Computed values

We ran PBEsol on SnMnTl4F12 in R-3m (at a pressure of 4 GPa) and found that its maximum spin magnetic moment on a single atom is 2.640 μ_B.
We ran PBEsol on HgPb2Te2Cl2 in C2/m (remark: doubtful) and found that its hole eff. mass (directional harmonic avg.) is 0.846 m_0.
We ran r²SCAN on HgAg2GeSOTe2 in P1 (+1% biaxial (001) strain at constant perpendicular cell length) (remark: doubtful: it relaxed to a cell whose proportions differ from the given one's by over 8%) and found that its strain energy Es is 1.017 meV per atom and its ⟨σ∥⟩ (tension positive) is 0.786 GPa.
When Lu2AsTe in P-3m1 is calculated with r²SCAN, the N(E) within ~0.4 eV of EF is 0.361 states/eV per atom and the relative energy vs. P63/mmc ordering is 102.6 meV per atom.